CH$_3$CCH adsorbed on NiAl(110) exposing both Al and Ni atoms | RPBE//rev-vdW-DF2 (remark: the same calculation in rev-vdW-DF2 missed its lab check on binding energies) | harmonic free energy of adsorption at 10 Pa (200 °C) 0.16 eV | harmonic free energy of adsorption at 10 Pa (300 °C) 0.43 eV | harmonic free energy of adsorption at 10 Pa (400 °C) 0.69 eV
aqueous [WOF2(OH)(H2O)2], octahedral, doublet | ωB97M-V/SMD//B3LYP-D4 with 12 explicit outer waters | total intrinsic atomic orbital charge on the outer waters 0.25 e
CCCCC dissociation into CCC and C2 on the Ni-terminated (100) surface of δ-Ni$_2$Si (lattice axes b < a < c) | rev-vdW-DF2 (remark: not checked against measurements) | reaction energy (each species adsorbed separately) 0.33 eV
individual W ad-atom on W(110) whose topmost layer has one in four atoms replaced by Ti | RPBE (remark: the same calculation in r2SCAN+rVV10 missed its lab check on metal adatoms; the added element's arrangement is assumed) | adsorption energy from the free atom (negative if bound) -6.463 eV
the gas-phase reaction InH3 + HF → InH2F + H2 | r2SCAN-D4//PBE0-D3(BJ) (remark: not checked against measurements; the barrier from the reactants' complex may be much higher) | activation enthalpy at 298 K (one step, from separated reactants) -11.1 kJ/mol
one Au atom on defect-free freestanding single-layer GaSe | HSE06+rVV10 on r2SCAN+rVV10 geometries (remark: not checked against measurements; may not be converged; a trap on the path costs more to leave) | barrier to pass through the sheet from where it lands 0.90 eV
vapor-phase conversion of MoCl5 to Mo(CH3N(CH3)NH)Cl4 by protonolysis with (CH3)2NNH2 (byproduct HCl) | r2SCAN-D4//ωB97X-D3(BJ) (remark: the same calculation in ωB97M-V missed its lab check on activation energies) | activation enthalpy at 298 K (from separated reactants, doublet path) -56.2 kJ/mol
the reaction Mo((CH3)3CN)2(N(CH3)2)N* → Mo((CH3)3CN)2N* + N(CH3)2* on Mo/N-terminated β-Mo2N(001) | harmonic transition-state theory on optB88-vdW//rev-vdW-DF2 (remark: the same calculation in rev-vdW-DF2 missed its lab check on barriers; the program warned about an electronic state) | log10 of the forward rate constant in s⁻¹ (200 °C) 6.0 | log10 of the forward rate constant in s⁻¹ (300 °C) 7.3 | log10 of the forward rate constant in s⁻¹ (400 °C) 8.2 | log10 of the backward rate constant in s⁻¹ (300 °C, per site at unit coverages) 10.6